## tetragonal Cd<sub>2</sub>GeS<sub>4</sub> (I-42m), lattice parameters set to Co<sub>2</sub>GeS<sub>4</sub> values
r²SCAN results
average nearest-neighbor distance ⟨d<sub>NN</sub>⟩: 2.255 Å
mean distance d<sub>avg</sub> of the 4 nearest atoms from the Cd site: 2.429 Å

## tetragonal KLi<sub>2</sub>SbS<sub>4</sub> (I-42m)
SevenNet-0 (machine-learned potential) results
elastic stiffness constant C<sub>44</sub>: 10.72 GPa
isotropic Poisson ratio (VRH): 0.299
aggregate compressional wave velocity V<sub>P</sub>: 3.636 km s⁻¹
aggregate shear-wave velocity V<sub>S</sub>: 1.946 km s⁻¹
Debye temperature from elastic wave velocities: 222.4 K